{"formula": "Ti-Pd compound Ti5Pd", "sg": "Cmmm", "case": "vanadium atom occupying a Ti lattice site (site 2 of 3), 1 in 20", "xc": "SOGGA", "remark": "doubtful: it includes the strain energy of another functional's geometry", "substitution energy [eV]": 0.18}
{"formula": "lithium niobium osmium oxide (Li2NbOsO6)", "sg": "R-3", "xc": "r²SCAN", "remark": "not the ground state", "cell parameter a [Å]": 5.121, "length of lattice vector c [Å]": 13.63}
{"formula": "RhLaAsO", "sg": "P4/nmm", "case": "(100)-oriented surface, 4.1 Å film", "xc": "mBEEF", "calculated VBM–CBM gap [eV]": 0.00}
{"formula": "barium silver oxide (Ba2AgO3)", "sg": "Immm", "case": "C atom occupying an O lattice site (CO) (next to 2 Ag), 1 in 15", "xc": "GGA-PBEsol", "DOS near EF (about ±0.4 eV) [states/eV per atom]": 0.261}
{"formula": "Rh3Ni", "sg": "I4/mmm", "xc": "GGA-PBEsol", "polycrystalline longitudinal sound velocity [km s⁻¹]": 6.198, "aggregate shear-wave velocity VS [km s⁻¹]": 3.428, "Debye characteristic temperature from elastic data [K]": 485.9}
{"formula": "strontium manganese iridium phosphide (SrMnIrP2)", "sg": "I-4m2", "case": "(100)-oriented surface, 5.9 Å film", "xc": "GGA-PBEsol", "WF [eV]": 3.82}
{"formula": "barium titanium sulfide (BaTi4S8)", "sg": "R-3m", "case": "Se atom occupying a S lattice site (SeS) (site 1 of 2), 12.5% Se", "xc": "v2-sregTM", "DOS near EF (about ±0.4 eV) [states/eV per atom]": 0.552}
{"formula": "Co-Al compound Co2Al5", "sg": "P63/mmc", "case": "Ni atom occupying a Co lattice site (NiCo) (6-fold site), 1 in 8", "xc": "OFR2", "remark": "doubtful: it includes the strain energy of another functional's geometry", "substitution energy [eV]": -0.01}
{"formula": "tin hafnium selenide (SnHfSe3)", "sg": "P21/m", "case": "sheet, 1 layer", "xc": "rVV10", "calculated VBM–CBM gap [eV]": 0.36}
{"formula": "ordered Cs1.5Rb0.5TlCl5", "sg": "Pmm2", "xc": "GGA-PBEsol", "heat of formation [eV atom⁻¹]": -1.42}
{"formula": "HfTaSi", "sg": "Ima2", "xc": "PET-OMat-S (machine-learned potential)", "atomic volume [Å³ per atom]": 17.3}
{"formula": "platinum telluride (PtTe)", "sg": "R-3m", "case": "Ca atom occupying a Pt lattice site (CaPt), 3.85% Ca", "xc": "r2SCAN+SOC", "DOS near EF (about ±0.4 eV) [states/eV per atom]": 0.465}